WC run on B1 barium sulfide, +0.5% biaxial strain in the (001) plane finished: harmonic mean of the directional hole effective masses = 0.532 m0, E_strain = 0.618 meV per atom, half-trace of the in-plane stress tensor (compression negative) = 0.602 GPa
r²SCAN+D4 run on Al₆Se₅S (Cm) finished: harmonic mean of the directional hole effective masses = 0.485 m0
DFT-PBEsol run on LaPbAlTiO₆ (P4₂/mmc) finished: harmonic mean of the directional hole effective masses = 0.862 m0, configurational energy (F-43m ordering taken as zero) = 11.41 meV per atom
DFT-r2SCAN run on KNa₄LiSb₂ (R-3m) finished: harmonic mean of the directional hole effective masses = 0.483 m0
LAK run on K2Ge2Br3I3 (Cm) finished: harmonic mean of the directional hole effective masses = 0.056 m0
DFT-PBE run on BaCaTi₂O₆ (P4/mmm), +1.6% uniaxial strain along [110], other dimensions held (remark: doubtful) finished: harmonic mean of the directional hole effective masses = 1.239 m0
DFT-PBEsol run on BaSrTi₂O₆ (BST50) (P4mm), +0.8% uniaxial strain along [110] (remark: doubtful) finished: harmonic mean of the directional hole effective masses = 1.156 m0
GFN1-xTB (tight binding) run on GeSi₂N₄ (Pm), +2.4% biaxial strain in the (100) plane finished: harmonic mean of the directional hole effective masses = 2.046 m0, E_strain = 12.78 meV per atom, half-trace of the in-plane stress tensor (compression negative) = 7.120 GPa
AM05 run on BaTiO₃ (barium titanate) (I4/m), -2% biaxial strain in the (001) plane finished: harmonic mean of the directional hole effective masses = 2.012 m0
DFT-PBEsol run on Ba₂CaTi₃O₉ (Amm2), -1.5% biaxial strain in the (001) plane (remark: doubtful) finished: harmonic mean of the directional hole effective masses = 1.273 m0
PW91 run on Al₂NCl, 2D sheet finished: harmonic mean of the directional hole effective masses = 1.240 m0
rev-vdW-DF2 run on ScGe2SbTe5 (P3m1), -0.75% biaxial strain in the (0001) plane finished: harmonic mean of the directional hole effective masses = 0.127 m0, E_strain = 0.901 meV per atom, half-trace of the in-plane stress tensor (compression negative) = -0.636 GPa
DFT-PBE run on BeSe (beryllium selenide) (P4₂/mnm) finished: harmonic mean of the directional hole effective masses = 0.508 m0
PBE+D3(BJ) run on In₂Si₂O₇ (indium disilicate) (C2/m), +1.5% biaxial strain in the (100) plane (remark: doubtful) finished: harmonic mean of the directional hole effective masses = 2.060 m0
DFT-PBEsol run on Ga₃AlP₃As (R3m), -4.5% biaxial strain in the (11-20) plane, other dimensions held finished: harmonic mean of the directional hole effective masses = 0.266 m0, E_strain = 58.46 meV per atom, half-trace of the in-plane stress tensor (compression negative) = -10.78 GPa
DFT (LDA) run on wurtzite GaP (P63mc), +1.6% biaxial strain in the (10-10) plane finished: harmonic mean of the directional hole effective masses = 0.200 m0; vs measured: unstrained GaP (zincblende, F-43m): hole mass = 0.5 m_e (300 K)